Relaxed structures from a DFT study of Pd on Ge's site in Ge4Se3S (P-1)

They can include metastable forms and reference structures, such as a clean host or a free molecule. Learned potentials proposed many of the starting structures, and made any amorphous part.

A periodic cell (Ge31PdS8Se24), relaxed in r2SCAN+rVV10:
64
Lattice="-11.7588 0.0165 -0.0215 3.5389 -2.9523 -10.8487 -3.7098 -11.5476 0.0072" pbc="T T T"
Pd -10.467 -12.908 -9.709
Ge -5.586 -13.497 -9.478
Ge -6.973 -7.661 -9.539
Ge -1.089 -7.691 -9.508
Ge 1.273 -4.666 -9.511
Se -0.098 -10.872 -9.397
Ge -3.393 -10.612 -9.406
Ge -9.319 -10.5 -9.421
Ge -4.473 -4.915 -9.384
Se -2.616 -13.729 -9.302
Se -7.006 -5.15 -9.273
Se -5.899 -10.987 -9.199
Se -3.575 -8.076 -9.215
Se -9.468 -7.931 -9.233
Se -1.216 -5.174 -9.205
Se -8.288 -13.953 -9.114
Se -7.571 -2.082 -7.438
S -2.931 -10.962 -7.051
S -9.973 -5.032 -7.145
S -8.862 -10.87 -7.038
Se -0.638 -8.056 -7.027
Se -6.526 -8.016 -7.036
S -4.085 -5.229 -7.012
Se -1.741 -2.284 -6.968
Ge -12.278 -10.628 -6.897
Ge -7.589 -4.611 -6.869
Ge -2.878 -13.401 -6.833
Ge -9.899 -7.458 -6.763
Ge -6.478 -10.55 -6.724
Ge -4.002 -7.642 -6.707
Ge -1.692 -4.829 -6.712
Ge -8.885 -13.282 -6.604
Ge -5.447 -3.985 -4.155
Ge -3.121 -1.205 -4.152
Ge -9.063 -1.116 -4.174
Ge -4.387 -9.772 -4.106
Ge -10.345 -9.709 -4.101
Ge -2.064 -6.969 -4.074
Ge -7.976 -6.914 -4.144
Ge 0.398 -3.961 -4.143
Se -10.245 -12.26 -3.866
Se -11.305 -6.504 -3.85
Se -4.311 -12.321 -3.823
S -7.962 -9.321 -3.773
Se -5.436 -6.523 -3.848
S -3.067 -3.614 -3.771
S -8.976 -3.529 -3.842
S -2.033 -9.357 -3.575
Se -4.953 -9.393 -1.655
Se -11.868 -3.578 -1.655
Se -5.998 -3.599 -1.668
Se -9.444 -0.732 -1.652
Se -3.583 -0.704 -1.656
Se -10.836 -9.345 -1.558
Se -2.492 -6.494 -1.604
Se -8.395 -6.437 -1.646
Ge -8.518 -3.912 -1.457
Ge -7.451 -9.717 -1.402
Ge -2.629 -3.949 -1.371
Ge -6.075 -1.084 -1.359
Ge -13.253 -9.837 -1.292
Ge -5.011 -6.867 -1.331
Ge -10.903 -6.777 -1.334
Ge -0.228 -1.069 -1.311

A periodic cell (Ge31PdS8Se24, atomic moments summing to 1.6 μB), relaxed in r2SCAN+rVV10 with forces of up to 0.13 eV/Å left:
64
Lattice="-11.7588 0.0165 -0.0215 3.5389 -2.9523 -10.8487 -3.7098 -11.5476 0.0072" pbc="T T T"
Pd -0.228 -13.238 -10.378
Ge -5.753 -13.497 -9.461
Ge -9.372 -10.519 -9.495
Ge -6.918 -7.711 -9.518
Ge -1.055 -7.711 -9.483
Ge 1.317 -4.756 -9.476
Se -0.117 -10.816 -9.351
Ge -3.405 -10.622 -9.385
Ge -4.448 -4.857 -9.403
Se -2.57 -13.795 -9.343
Se -8.257 -13.865 -9.236
Se -5.92 -10.967 -9.187
Se -3.552 -8.085 -9.194
Se -9.431 -7.997 -9.23
Se -6.98 -5.203 -9.248
Se -1.178 -5.172 -9.202
Se -7.637 -2.175 -7.688
S -8.901 -10.912 -7.133
S -9.962 -5.081 -7.133
S -2.91 -10.977 -7.035
Se -6.526 -8.023 -7.011
Se -0.63 -8.033 -6.985
S -4.046 -5.187 -7.03
Se -1.656 -2.267 -6.963
Ge -8.966 -13.333 -6.856
Ge -12.261 -10.614 -6.86
Ge -7.589 -4.568 -6.859
Ge 0.932 -1.856 -6.832
Ge -6.509 -10.573 -6.732
Ge -4 -7.605 -6.705
Ge -9.88 -7.503 -6.749
Ge -1.643 -4.806 -6.707
Ge -5.445 -3.938 -4.16
Ge -9.016 -1.139 -4.168
Ge -4.328 -9.769 -4.108
Ge -10.347 -9.692 -4.095
Ge -2.043 -6.956 -4.077
Ge -7.962 -6.896 -4.137
Ge 0.387 -3.892 -4.064
Ge -3.076 -1.155 -4.122
Se -10.206 -12.239 -3.872
S -7.951 -9.31 -3.774
Se -5.422 -6.485 -3.829
Se -11.296 -6.437 -3.806
S -3.048 -3.565 -3.758
S -8.969 -3.547 -3.813
Se -4.274 -12.259 -3.643
S -2.012 -9.362 -3.579
Se -4.985 -9.279 -1.652
Se -5.977 -3.561 -1.661
Se -3.592 -0.662 -1.653
Se -10.848 -9.325 -1.56
Se -8.388 -6.438 -1.637
Se -2.499 -6.416 -1.615
Se -9.345 -0.738 -1.635
Se -11.846 -3.504 -1.549
Ge -7.514 -9.681 -1.397
Ge -8.488 -3.907 -1.431
Ge -2.624 -3.877 -1.368
Ge -6.082 -1.043 -1.36
Ge -10.898 -6.782 -1.293
Ge -5.011 -6.731 -1.307
Ge -13.325 -9.822 -1.218
Ge -0.035 -0.996 -1.119

A periodic cell (Ge31PdS8Se24, charge +2), relaxed in r2SCAN+rVV10 with forces of up to 0.16 eV/Å left:
64
Lattice="-11.7588 0.0165 -0.0215 3.5389 -2.9523 -10.8487 -3.7098 -11.5476 0.0072" pbc="T T T"
Ge -6.057 -13.242 -9.684
Ge -1.061 -7.681 -9.596
Ge -7.042 -7.55 -9.613
Ge -3.431 -10.545 -9.485
Ge -9.225 -10.656 -9.428
Ge 1.46 -4.924 -9.429
Ge -4.575 -4.695 -9.45
Se -2.08 -13.901 -9.272
Pd -11.337 -13.753 -9.284
Se 0.051 -11.259 -9.309
Se -9.46 -8.094 -9.292
Se -5.997 -10.787 -9.208
Se -3.56 -8.027 -9.219
Se -1.09 -5.15 -9.242
Se -8.652 -13.746 -9.109
Se -7.097 -4.881 -9.148
Se -1.696 -2.18 -7.231
S -2.928 -10.995 -7.137
Se -0.601 -8.139 -7.108
Se -6.548 -7.892 -7.118
S -9.936 -5.243 -7.054
S -4.064 -5.088 -7.114
S -8.9 -10.879 -7.017
Ge -12.301 -10.654 -6.859
Ge -2.871 -13.377 -6.817
Ge -9.867 -7.666 -6.766
Ge -1.674 -4.701 -6.795
Se -7.626 -2.316 -6.84
Ge -6.515 -10.453 -6.69
Ge -4.023 -7.497 -6.737
Ge -7.591 -4.865 -6.564
Ge -8.85 -13.276 -6.452
Ge -4.388 -9.705 -4.166
Ge 0.447 -3.949 -4.162
Ge -12.756 -12.634 -4.096
Ge -10.272 -9.695 -4.118
Ge -7.926 -6.923 -4.11
Ge -2.041 -6.919 -4.145
Ge -5.412 -3.97 -4.111
Ge -3.112 -1.168 -4.119
Se -4.309 -12.267 -3.908
Se -11.269 -6.488 -3.875
Se -10.219 -12.241 -3.825
S -2.002 -9.333 -3.82
Se -5.398 -6.506 -3.843
S -3.029 -3.581 -3.8
S -8.931 -3.524 -3.812
S -7.899 -9.334 -3.74
Se -4.9 -9.37 -1.675
Se -11.844 -3.543 -1.682
Se -10.845 -9.3 -1.616
Se -2.458 -6.491 -1.64
Se -8.353 -6.43 -1.638
Se -5.958 -3.588 -1.633
Se -3.526 -0.711 -1.622
Se -9.459 -0.647 -1.631
Ge -13.367 -9.648 -1.475
Ge -7.39 -9.734 -1.387
Ge -10.867 -6.761 -1.381
Ge -8.486 -3.896 -1.443
Ge -2.592 -3.938 -1.421
Ge -0.215 -1.024 -1.42
Ge -4.959 -6.853 -1.34
Ge -6.03 -1.078 -1.333

A periodic cell (Ge31PdS8Se24, charge -2), relaxed in r2SCAN+rVV10 with forces of up to 0.12 eV/Å left:
64
Lattice="-11.7588 0.0165 -0.0215 3.5389 -2.9523 -10.8487 -3.7098 -11.5476 0.0072" pbc="T T T"
Ge -9.377 -10.535 -9.459
Ge -1.013 -7.755 -9.483
Ge -6.948 -7.588 -9.52
Ge -5.81 -13.527 -9.439
Ge -3.376 -10.668 -9.399
Ge -4.534 -4.782 -9.4
Ge 1.352 -4.732 -9.443
Se -2.472 -13.814 -9.297
Se -0.064 -10.932 -9.291
Se -5.908 -10.982 -9.195
Se -3.521 -8.122 -9.207
Se -9.433 -7.976 -9.203
Se -1.16 -5.201 -9.205
Se -8.355 -13.826 -9.135
Se -7.038 -5.087 -9.128
S -2.876 -11.018 -7.053
S -8.864 -10.9 -7.079
S -9.973 -5.086 -7.061
Se -6.514 -8.011 -7.025
Se -0.637 -8.026 -6.976
S -4.038 -5.194 -7.043
Se -1.684 -2.28 -6.951
Se -7.645 -2.175 -6.994
Ge -12.224 -10.614 -6.86
Ge 0.906 -1.916 -6.846
Ge -6.479 -10.556 -6.74
Ge -3.99 -7.605 -6.733
Ge -9.896 -7.495 -6.718
Ge -1.639 -4.826 -6.727
Ge -8.886 -13.317 -6.647
Ge -7.596 -4.645 -6.62
Ge -8.883 -1.245 -4.418
Ge -4.274 -9.825 -4.309
Ge -10.368 -9.668 -4.07
Ge -2.046 -7.011 -4.108
Ge -7.998 -6.848 -4.123
Ge 0.402 -3.968 -4.069
Ge -5.465 -3.861 -4.108
Ge -3.077 -1.11 -4.111
Se -5.447 -6.397 -3.864
Se -10.145 -12.221 -3.849
S -7.963 -9.273 -3.827
Se -11.289 -6.521 -3.822
S -8.945 -3.632 -3.83
S -3.071 -3.524 -3.754
Se -4.272 -12.27 -3.687
S -2.011 -9.389 -3.632
Se -5.079 -9.21 -1.892
Se -9.335 -0.773 -1.739
Se -10.773 -9.356 -1.573
Se -8.385 -6.413 -1.614
Se -2.512 -6.438 -1.648
Se -11.826 -3.588 -1.607
Se -6.009 -3.514 -1.622
Se -3.603 -0.602 -1.639
Ge -7.559 -9.616 -1.466
Ge -5.028 -6.734 -1.381
Ge -8.535 -3.854 -1.434
Ge -2.571 -3.898 -1.383
Ge -10.89 -6.837 -1.296
Ge -6.115 -0.978 -1.336
Ge -13.421 -9.882 -1.199
Ge -0.029 -0.903 -1.131
Pd -3.836 -10.224 -0.058

A periodic cell (Ge31PdS8Se24, charge -1, atomic moments summing to 0.8 μB), relaxed in r2SCAN+rVV10 with forces of up to 0.13 eV/Å left:
64
Lattice="-11.7588 0.0165 -0.0215 3.5389 -2.9523 -10.8487 -3.7098 -11.5476 0.0072" pbc="T T T"
Pd -10.43 -12.879 -9.709
Ge -5.604 -13.524 -9.476
Ge -1.069 -7.697 -9.512
Ge -6.99 -7.627 -9.535
Ge 1.286 -4.66 -9.486
Se -0.107 -10.827 -9.367
Ge -3.371 -10.627 -9.407
Ge -9.337 -10.524 -9.438
Ge -4.501 -4.888 -9.381
Se -2.57 -13.73 -9.293
Se -5.881 -10.999 -9.208
Se -3.563 -8.081 -9.229
Se -9.472 -7.899 -9.223
Se -1.219 -5.164 -9.221
Se -7.034 -5.123 -9.224
Se -8.249 -13.939 -9.084
Se -7.591 -2.125 -7.364
S -2.919 -10.963 -7.052
S -8.854 -10.88 -7.051
S -9.999 -5.018 -7.112
Se -6.517 -8.031 -7.039
Se -0.644 -8.01 -7.019
S -4.075 -5.241 -7.019
Se -1.705 -2.286 -6.972
Ge -12.273 -10.595 -6.891
Ge -9.906 -7.44 -6.761
Ge -7.608 -4.602 -6.785
Ge 0.874 -1.864 -6.837
Ge -6.471 -10.566 -6.744
Ge -3.994 -7.654 -6.729
Ge -1.677 -4.83 -6.729
Ge -8.905 -13.293 -6.602
Ge -7.964 -6.92 -4.153
Ge -5.446 -3.984 -4.16
Ge -3.116 -1.19 -4.161
Ge -9.056 -1.128 -4.186
Ge -4.374 -9.768 -4.143
Ge -10.331 -9.708 -4.103
Ge -2.065 -6.974 -4.122
Ge 0.396 -3.97 -4.148
Se -10.24 -12.259 -3.864
Se -4.305 -12.315 -3.822
S -7.942 -9.328 -3.783
Se -11.304 -6.508 -3.845
Se -5.434 -6.518 -3.842
S -3.069 -3.598 -3.779
S -8.976 -3.545 -3.844
S -2.025 -9.362 -3.688
Se -4.934 -9.386 -1.669
Se -11.865 -3.583 -1.654
Se -6.004 -3.586 -1.672
Se -9.433 -0.731 -1.66
Se -3.576 -0.698 -1.655
Se -10.825 -9.357 -1.576
Se -2.482 -6.497 -1.629
Se -8.388 -6.437 -1.649
Ge -8.524 -3.909 -1.457
Ge -7.437 -9.71 -1.408
Ge -2.624 -3.958 -1.383
Ge -6.074 -1.069 -1.356
Ge -13.294 -9.801 -1.306
Ge -4.991 -6.871 -1.317
Ge -10.893 -6.806 -1.322
Ge -0.199 -1.07 -1.309

A periodic cell (Ge31PdS8Se24, charge +1, atomic moments summing to 0.8 μB), relaxed in r2SCAN+rVV10 with forces of up to 0.19 eV/Å left:
64
Lattice="-11.7588 0.0165 -0.0215 3.5389 -2.9523 -10.8487 -3.7098 -11.5476 0.0072" pbc="T T T"
Ge -5.927 -13.346 -9.581
Ge -1.09 -7.705 -9.567
Ge -7.048 -7.518 -9.614
Ge -9.244 -10.637 -9.465
Ge -3.414 -10.58 -9.453
Ge 1.359 -4.872 -9.455
Ge -4.56 -4.725 -9.429
Se -2.32 -13.907 -9.28
Pd -11.481 -13.755 -9.339
Se 0.044 -11.235 -9.289
Se -9.469 -8.073 -9.282
Se -8.474 -13.764 -9.156
Se -5.95 -10.847 -9.198
Se -3.577 -8.055 -9.212
Se -1.164 -5.18 -9.218
Se -7.103 -4.867 -9.181
S -2.909 -11.01 -7.105
S -8.866 -10.894 -7.062
Se -0.608 -8.125 -7.087
Se -6.555 -7.89 -7.119
S -9.961 -5.201 -7.075
S -4.087 -5.108 -7.081
Se -1.71 -2.209 -7.105
Se -7.569 -2.248 -6.926
Ge -12.281 -10.653 -6.849
Ge -9.877 -7.623 -6.767
Ge 0.837 -1.864 -6.826
Ge -6.496 -10.447 -6.711
Ge -4.039 -7.521 -6.723
Ge -1.694 -4.74 -6.748
Ge -8.779 -13.295 -6.579
Ge -7.608 -4.798 -6.612
Ge -4.358 -9.712 -4.164
Ge -12.75 -12.634 -4.112
Ge -10.27 -9.697 -4.128
Ge -7.932 -6.92 -4.137
Ge -2.03 -6.923 -4.124
Ge -5.42 -3.958 -4.124
Ge 0.44 -3.94 -4.147
Ge -3.107 -1.159 -4.123
Se -4.299 -12.263 -3.87
Se -5.402 -6.497 -3.853
Se -10.214 -12.243 -3.837
S -7.884 -9.337 -3.801
S -1.974 -9.333 -3.79
Se -11.27 -6.474 -3.85
S -3.037 -3.575 -3.791
S -8.937 -3.525 -3.821
Se -4.894 -9.36 -1.686
Se -11.85 -3.533 -1.658
Se -10.8 -9.315 -1.619
Se -2.463 -6.478 -1.628
Se -8.343 -6.432 -1.648
Se -5.966 -3.579 -1.643
Se -9.431 -0.657 -1.635
Se -3.538 -0.688 -1.631
Ge -13.318 -9.661 -1.442
Ge -7.398 -9.697 -1.427
Ge -10.847 -6.782 -1.352
Ge -8.487 -3.9 -1.448
Ge -2.605 -3.925 -1.406
Ge -0.187 -1.015 -1.383
Ge -4.967 -6.846 -1.345
Ge -6.042 -1.06 -1.344

A periodic cell (Ge31PdS8Se24), relaxed in r2SCAN+rVV10:
64
Lattice="-11.7588 0.0165 -0.0215 3.5389 -2.9523 -10.8487 -3.7098 -11.5476 0.0072" pbc="T T T"
Ge -9.403 -10.503 -9.562
Ge -5.884 -13.501 -9.513
Ge -6.945 -7.66 -9.546
Ge -4.514 -4.856 -9.46
Ge -11.794 -13.258 -9.408
Ge -1.001 -7.779 -9.365
Ge 1.36 -4.698 -9.398
Se -8.389 -13.874 -9.287
Se -6.031 -10.971 -9.298
Ge -3.462 -10.621 -9.311
Se -9.44 -7.955 -9.261
Se -2.531 -13.695 -9.159
Se -3.532 -8.057 -9.239
Se -1.129 -5.205 -9.177
Se -7.034 -5.144 -9.214
Se -0.064 -10.773 -8.796
S -8.867 -11.044 -7.163
S -4.08 -5.176 -7.082
S -9.962 -5.006 -7.067
S -3.341 -10.835 -6.965
Se -6.477 -8.06 -7.047
Se -1.806 -2.263 -7.013
Se -7.596 -2.213 -6.994
Ge -6.227 -10.583 -6.771
Se -0.625 -8.006 -6.827
Ge -3.979 -7.601 -6.771
Ge -5.075 -1.88 -6.799
Ge -9.885 -7.453 -6.745
Ge -1.707 -4.785 -6.719
Ge -7.581 -4.732 -6.726
Ge -3.044 -13.164 -6.643
Pd -10.907 -9.982 -6.591
Ge -10.192 -9.867 -4.176
Ge -4.389 -9.788 -4.152
Ge -2.038 -6.999 -4.161
Ge -7.94 -6.917 -4.174
Ge 0.421 -3.972 -4.167
Ge -3.135 -1.215 -4.15
Ge -9.065 -1.114 -4.152
Ge -5.441 -3.99 -4.149
S -7.898 -9.362 -3.856
Se -11.265 -6.525 -3.891
Se -10.213 -12.324 -3.812
Se -4.334 -12.325 -3.805
S -2.015 -9.404 -3.796
Se -5.407 -6.531 -3.847
S -3.063 -3.62 -3.784
S -8.96 -3.525 -3.823
Se -10.846 -9.333 -1.787
Se -4.938 -9.384 -1.654
Se -8.359 -6.457 -1.661
Se -11.855 -3.612 -1.674
Se -5.977 -3.606 -1.657
Se -2.488 -6.505 -1.615
Se -9.474 -0.683 -1.637
Se -3.564 -0.707 -1.639
Ge -13.361 -9.685 -1.456
Ge -7.45 -9.729 -1.429
Ge -10.863 -6.812 -1.399
Ge -5.007 -6.846 -1.351
Ge -2.612 -3.971 -1.396
Ge -8.498 -3.922 -1.447
Ge -6.052 -1.093 -1.302
Ge -0.205 -1.102 -1.295

A periodic cell (Ge31PdS8Se24, charge +2), relaxed in r2SCAN+rVV10:
64
Lattice="-11.7588 0.0165 -0.0215 3.5389 -2.9523 -10.8487 -3.7098 -11.5476 0.0072" pbc="T T T"
Ge -5.799 -13.491 -9.464
Ge -6.95 -7.689 -9.545
Ge -1.028 -7.752 -9.439
Ge -4.462 -4.803 -9.448
Ge 1.428 -4.777 -9.403
Se -8.322 -13.804 -9.268
Ge -11.756 -13.146 -9.259
Ge -3.331 -10.625 -9.264
Se -6.984 -5.143 -9.256
Se -2.457 -13.756 -9.151
Se -5.905 -10.971 -9.232
Ge -9.509 -10.555 -9.195
Se -3.55 -8.071 -9.226
Se -9.47 -8.007 -9.215
Se -1.088 -5.173 -9.216
Se -0.142 -10.786 -8.335
Se -6.506 -8.031 -7.058
S -4.044 -5.156 -7.079
S -9.898 -5.116 -7.062
S -8.758 -10.955 -6.965
Se -1.693 -2.237 -6.971
Se -0.668 -7.826 -6.893
Se -7.514 -2.294 -6.932
S -3.098 -10.912 -6.842
Ge -6.376 -10.563 -6.755
Ge -4.003 -7.581 -6.764
Ge -7.487 -4.832 -6.756
Ge -4.976 -1.853 -6.757
Ge -9.891 -7.509 -6.729
Ge -1.66 -4.796 -6.738
Ge -2.912 -13.324 -6.65
Pd -0.882 -10.203 -5.945
Ge -12.618 -12.633 -4.299
Ge -10.334 -9.874 -4.3
Ge -4.426 -9.817 -4.319
Ge -7.988 -6.93 -4.203
Ge -2.044 -6.854 -4.227
Ge -5.441 -3.983 -4.162
Ge 0.457 -3.922 -4.208
Ge -3.098 -1.2 -4.171
S -7.984 -9.341 -3.876
S -1.999 -9.345 -3.925
Se -11.279 -6.452 -3.855
Se -5.453 -6.518 -3.868
S -8.931 -3.489 -3.88
Se -10.154 -12.324 -3.83
Se -4.312 -12.32 -3.818
S -3.054 -3.602 -3.807
Se -4.951 -9.381 -1.788
Se -10.872 -9.319 -1.841
Se -9.436 -0.644 -1.81
Se -2.51 -6.515 -1.696
Se -8.405 -6.409 -1.696
Se -11.84 -3.569 -1.732
Se -5.968 -3.597 -1.665
Se -3.537 -0.696 -1.674
Ge -13.332 -9.692 -1.529
Ge -7.45 -9.716 -1.479
Ge -8.504 -3.868 -1.486
Ge -5.023 -6.871 -1.395
Ge -10.884 -6.816 -1.38
Ge -2.601 -3.97 -1.44
Ge -6.026 -1.078 -1.306
Ge -0.159 -1.058 -1.322

A periodic cell (Ge31PdS8Se24, charge -2), relaxed in r2SCAN+rVV10:
64
Lattice="-11.7588 0.0165 -0.0215 3.5389 -2.9523 -10.8487 -3.7098 -11.5476 0.0072" pbc="T T T"
Ge -5.893 -13.477 -9.585
Ge -6.972 -7.741 -9.546
Ge -4.499 -4.88 -9.486
Ge -11.801 -13.135 -9.364
Se -6.008 -10.947 -9.352
Ge -3.412 -10.637 -9.374
Ge -0.998 -7.708 -9.427
Ge 1.395 -4.72 -9.445
Se -8.393 -13.889 -9.302
Se -3.532 -8.067 -9.271
Se -7.019 -5.196 -9.267
Se -1.123 -5.105 -9.303
Se -2.509 -13.742 -9.178
Ge -9.561 -10.619 -9.244
Se -9.468 -8.06 -9.163
Se -0.151 -10.857 -8.3
Se -6.464 -8.098 -7.074
S -4.015 -5.21 -7.123
S -9.907 -5.067 -7.099
Se -1.823 -2.254 -7.087
S -8.739 -11.021 -7.034
S -3.299 -10.868 -7.024
Se -7.559 -2.334 -7.014
Se -0.688 -7.76 -6.945
Ge -6.28 -10.658 -6.824
Ge -3.956 -7.634 -6.802
Ge -7.515 -4.835 -6.76
Ge -1.622 -4.845 -6.794
Ge -5.015 -1.865 -6.786
Ge -3.075 -13.197 -6.704
Ge -9.977 -7.461 -6.695
Pd -12.628 -10.25 -5.684
Ge -12.653 -12.505 -4.554
Ge -10.417 -9.848 -4.487
Ge -7.917 -7.007 -4.175
Ge -5.459 -3.957 -4.162
Ge -11.258 -3.94 -4.203
Ge -3.163 -1.142 -4.156
Ge -4.483 -9.694 -4.135
Ge -2.047 -6.862 -4.149
Se -10.163 -12.316 -3.917
S -7.759 -9.363 -3.861
Se -11.3 -6.483 -3.854
Se -5.392 -6.491 -3.857
S -8.917 -3.684 -3.901
Se -4.364 -12.233 -3.839
S -2.045 -9.296 -3.83
S -3.072 -3.563 -3.806
Se -10.788 -9.391 -1.867
Se -9.446 -0.642 -1.893
Se -8.361 -6.506 -1.659
Se -11.836 -3.553 -1.689
Se -5.991 -3.59 -1.687
Se -3.59 -0.66 -1.671
Se -4.862 -9.333 -1.613
Se -2.469 -6.438 -1.62
Ge -8.538 -3.942 -1.574
Ge -7.438 -9.643 -1.525
Ge -13.255 -9.715 -1.444
Ge -10.851 -6.907 -1.358
Ge -4.985 -6.803 -1.359
Ge -2.595 -3.893 -1.441
Ge -6.099 -1.043 -1.396
Ge -0.129 -1.035 -1.363

A periodic cell (Ge31PdS8Se24, charge -1, atomic moments summing to 0.8 μB), relaxed in r2SCAN+rVV10 with forces of up to 0.15 eV/Å left:
64
Lattice="-11.7588 0.0165 -0.0215 3.5389 -2.9523 -10.8487 -3.7098 -11.5476 0.0072" pbc="T T T"
Ge -9.417 -10.532 -9.563
Ge -5.906 -13.487 -9.533
Ge -11.82 -13.273 -9.5
Ge -6.939 -7.683 -9.525
Ge -0.984 -7.753 -9.371
Ge -4.512 -4.867 -9.443
Ge 1.355 -4.685 -9.393
Se -8.404 -13.886 -9.273
Se -6.016 -10.958 -9.29
Ge -3.439 -10.629 -9.313
Se -2.56 -13.693 -9.184
Se -3.516 -8.056 -9.239
Se -9.433 -7.978 -9.249
Se -7.026 -5.168 -9.205
Se -1.137 -5.174 -9.196
Se -0.084 -10.836 -8.899
S -8.826 -11.033 -7.186
S -4.062 -5.189 -7.07
S -9.968 -4.992 -7.072
S -3.315 -10.835 -6.971
Se -6.451 -8.071 -7.033
Se -1.811 -2.256 -7.026
Se -7.619 -2.202 -7.041
Se -0.629 -7.963 -6.86
Ge -6.227 -10.607 -6.775
Ge -3.953 -7.617 -6.769
Ge -5.097 -1.857 -6.799
Ge -3.041 -13.165 -6.669
Ge -9.895 -7.497 -6.734
Ge -1.686 -4.786 -6.73
Ge -7.6 -4.71 -6.727
Pd -10.877 -9.963 -6.611
Ge -10.256 -9.816 -4.173
Ge -2.03 -7 -4.178
Ge -7.933 -6.939 -4.18
Ge 0.422 -3.986 -4.157
Ge -3.142 -1.203 -4.157
Ge -9.052 -1.127 -4.157
Ge -4.384 -9.773 -4.14
Ge -5.447 -3.995 -4.142
Se -11.264 -6.529 -3.863
Se -10.221 -12.313 -3.811
Se -4.341 -12.313 -3.802
S -7.902 -9.365 -3.84
S -2.008 -9.395 -3.781
Se -5.406 -6.531 -3.826
S -3.067 -3.608 -3.78
S -8.956 -3.538 -3.815
Se -10.848 -9.339 -1.677
Se -8.365 -6.462 -1.659
Se -11.852 -3.605 -1.666
Se -4.94 -9.381 -1.64
Se -2.48 -6.494 -1.626
Se -5.976 -3.609 -1.648
Se -9.471 -0.681 -1.64
Se -3.576 -0.701 -1.645
Ge -13.355 -9.682 -1.42
Ge -7.461 -9.718 -1.439
Ge -10.875 -6.817 -1.352
Ge -2.608 -3.966 -1.391
Ge -8.496 -3.934 -1.434
Ge -4.989 -6.848 -1.318
Ge -6.064 -1.092 -1.312
Ge -0.196 -1.097 -1.291

A periodic cell (Ge31PdS8Se24, charge +1, atomic moments summing to 0.8 μB), relaxed in r2SCAN+rVV10:
64
Lattice="-11.7588 0.0165 -0.0215 3.5389 -2.9523 -10.8487 -3.7098 -11.5476 0.0072" pbc="T T T"
Ge -6.949 -7.688 -9.551
Ge -5.811 -13.478 -9.498
Ge -4.465 -4.813 -9.452
Ge -1.021 -7.749 -9.436
Ge 1.428 -4.773 -9.402
Se -8.331 -13.816 -9.273
Ge -11.759 -13.152 -9.261
Se -5.921 -10.956 -9.252
Ge -3.352 -10.614 -9.3
Ge -9.514 -10.568 -9.193
Se -3.544 -8.067 -9.228
Se -9.466 -8.023 -9.198
Se -1.087 -5.174 -9.219
Se -6.991 -5.142 -9.245
Se -2.455 -13.761 -9.146
Se -0.153 -10.797 -8.341
Se -6.501 -8.032 -7.059
S -4.036 -5.155 -7.082
S -9.9 -5.124 -7.058
S -8.758 -10.968 -6.964
Se -1.712 -2.232 -6.999
S -3.148 -10.899 -6.884
Se -0.676 -7.832 -6.893
Se -7.521 -2.297 -6.931
Ge -6.366 -10.568 -6.767
Ge -4 -7.58 -6.761
Ge -4.979 -1.859 -6.761
Ge -9.905 -7.515 -6.711
Ge -7.492 -4.834 -6.748
Ge -1.653 -4.79 -6.734
Ge -2.941 -13.291 -6.646
Pd -0.912 -10.214 -5.965
Ge -12.598 -12.634 -4.297
Ge -10.307 -9.846 -4.289
Ge -4.426 -9.814 -4.305
Ge -7.986 -6.926 -4.193
Ge -2.039 -6.858 -4.221
Ge -5.444 -3.977 -4.158
Ge 0.448 -3.919 -4.173
Ge -3.11 -1.199 -4.171
S -1.991 -9.352 -3.932
S -7.939 -9.341 -3.879
Se -11.286 -6.453 -3.851
Se -5.45 -6.515 -3.874
S -8.93 -3.496 -3.887
Se -10.136 -12.312 -3.828
Se -4.311 -12.322 -3.828
S -3.052 -3.602 -3.801
Se -4.93 -9.377 -1.774
Se -10.836 -9.337 -1.817
Se -9.433 -0.645 -1.809
Se -2.511 -6.513 -1.685
Se -8.394 -6.416 -1.687
Se -11.846 -3.562 -1.688
Se -5.966 -3.604 -1.666
Se -3.534 -0.695 -1.669
Ge -13.307 -9.699 -1.524
Ge -7.438 -9.708 -1.497
Ge -8.506 -3.869 -1.488
Ge -5.021 -6.869 -1.405
Ge -10.887 -6.822 -1.365
Ge -2.607 -3.971 -1.438
Ge -6.026 -1.079 -1.306
Ge -0.159 -1.048 -1.333
